{"compound": "amorphous SiO2 slab bearing 4.1 OH per square nanometer of surface", "system": "band of the Si-O stretch of OH bonded to Si (mixed with the motion of the slab's own bonds; Si-O stretch of O bonded to Mo and Si; the higher in wavenumber of 2 such; 4 modes per cell) at the reacting site after the step O-H* + O-MoOCl3* → (O)2MoOCl2* + HCl (earlier: MoOCl4 binds at O-H and loses Cl as HCl), cell covering 1.5 square nanometres", "method": "PBEsol", "remark": "one small patch, and a learned potential made the glass; another conformer than in r2SCAN+rVV10; the product may have lower forms", "avg. bond length (stretching bonds) [Å]": 1.620}
{"compound": "bond scission in adsorbed CCHCHC to give 2 CHC* on Ir(100)", "method": "harmonic transition-state theory on rev-vdW-DF2", "remark": "this method missed its lab check on barriers", "log10(kf/s⁻¹) at 200 °C": 0.1, "log10(kf/s⁻¹) at 300 °C": 2.4, "log10(kf/s⁻¹) at 400 °C": 4.0, "log10 kb (s⁻¹ per site, unit coverages) at 300 °C": -1.2}
{"compound": "Ni3Si", "space_group": "Pm-3m", "system": "Ag on Si's site", "method": "optB86b-vdW on r²SCAN geometries", "remark": "not checked against measurements", "defect formation energy of dissolved Ag, chemical potentials fixed by bulk Ag and bulk Si [eV]": 3.24}
{"compound": "amorphous InGaZnO4 with 6.9 OH per nm²", "system": "band of the twist of SiH2 bonded to two O (one mode per cell) at the reacting site after the step O-SiH2(NHtBu)* + H2O → O-SiH2(OH)* + tBuNH2 (earlier: SiH2(NHtBu)2 binds at O-H and loses NHtBu as tBuNH2), 1.2 nm² cell", "method": "rev-vdW-DF2", "remark": "not checked against measurements; one small patch, and a learned potential made the glass; the product may have lower forms", "IR intensity per cell from the dynamic dipole normal to the surface [km/mol]": 0.3}
{"compound": "rhodium metal", "space_group": "Fm-3m, No. 225", "system": "(110)[1-10] shear loading, all other σij = 0", "method": "RPBE", "shear component of the Cauchy stress at an imposed shear strain of 1.4% [GPa]": 1.56, "shear component of the Cauchy stress at an imposed shear strain of 3.5% [GPa]": 3.87, "shear component of the Cauchy stress at an imposed shear strain of 7% [GPa]": 7.51, "shear component of the Cauchy stress at an imposed shear strain of 10.5% [GPa]": 10.8, "shear component of the Cauchy stress at an imposed shear strain of 14% [GPa]": 13.6}
{"compound": "bare Ta(110)", "system": "Cl atom (bonded to Mo) of intact adsorbed MoCl5, coverage 0.81 per nm²", "method": "r²SCAN on r²SCAN+rVV10 geometries", "remark": "at best metastable, as a reacted form is lower", "ground-state Bader charge of Cl [e]": -0.61}
{"compound": "alpha-aluminum oxide", "system": "Si(Al)–Hf(Al) pair, net charge 0 e", "method": "r2SCAN", "remark": "such values missed their lab check, which had only other elements", "Al 2p ΔBE (initial state, defective minus perfect crystal, 2-atom average at 2.9 Å from the defect center) [eV]": -0.01, "Al 2p ΔBE (initial state, defective minus perfect crystal, 3-atom average at 3.1 Å from the defect center) [eV]": -0.34}
{"compound": "SiH3SiH2 adsorbed on Si-terminated NiSi2(111) precovered with 8.7 Cl per nm²", "system": "1.15 nm² cell", "method": "optB88-vdW//rev-vdW-DF2", "remark": "the same calculation in rev-vdW-DF2 missed its lab check on clean surfaces; the surface itself rearranges; the layer rearranges into a higher form than its reference, and a lower one may exist", "ΔEf [SiH4(g)/H2(g) reference] [eV]": 0.58, "ΔE_ads relative to the clean surface (positive = weaker adsorption) [eV]": 1.33}
{"compound": "amorphous In-Zn oxide (In:Zn = 1:5)", "system": "In atom (bonded to 5 O; 3.85 Å from the defect) at an O vacancy holding one H (charge -1; as H on metal; the missing O was bonded to 1 In and 3 Zn; nearest metals Zn at 1.9 Å, Zn at 2.0 Å, Zn at 2.1 Å, In at 2.6 Å and Zn at 3.1 Å)", "method": "r2SCAN", "remark": "such values missed their lab check, which had only other elements; a learned potential made the glass; metals trap two of the electrons, and in HSE06 such forms are almost never as stable as charge +1", "C_Q (e²qQ/h) of ¹¹⁵In [MHz]": -41, "EFG asymmetry parameter η": 0.41}
{"compound": "H-modified TiN(100) (5.6 H nm⁻² added to the bare surface)", "system": "recoil ejection of TiH from the surface, collective outward surface-normal recoil of 9.044 eV on TiH with its co-shared ligands, 4 Ti-N and 3 H-Ti substrate bonds, Ti 2.37 Å below the highest atom, 0.71 nm² cell, 0 K, one trajectory", "method": "r²SCAN molecular dynamics", "E_kin,⊥(TiH) at t = 97.67 fs [eV]": 0.90, "E_kin,⊥(TiH) at t = 127.53 fs [eV]": 0.59, "E_kin,⊥(TiH) at t = 161.4 fs [eV]": 0.48}
{"compound": "zinc-blende boron nitride", "system": "Cl(i), q = +1, n_def = 1 × 10²⁰ cm⁻³, no scattering by free carriers", "method": "PBEsol (partly with r²SCAN force constants) + T-matrix and Boltzmann transport", "remark": "the same calculation in r2SCAN missed its lab check on dopants that give free carriers; the defect's scattering is probably a little low; may not be converged in the phonon mesh; from a small supercell, whose images affect the defect strongly; rough, as an atom is too loosely held to be harmonic; rough, as its distortion may be an artifact of one k-point", "phonon heat conductivity at a temperature of 200 K [W/m·K]": 266, "phonon heat conductivity at a temperature of 400 K [W/m·K]": 240, "phonon heat conductivity at a temperature of 600 K [W/m·K]": 214}
{"compound": "addition reaction Nb((CH3)3CN)(N(CH3)2)3(g) + Si2H6(g) → Nb(SiH3NC(CH3)3)(N(CH3)2)3(SiH3)(g)", "method": "ωB97X-D3(BJ)", "ΔS of reaction at 1 bar and 298 K [J/(mol K)]": -199.6, "zero-point vibrational energy contribution to the heat of reaction [kJ/mol]": 15.5}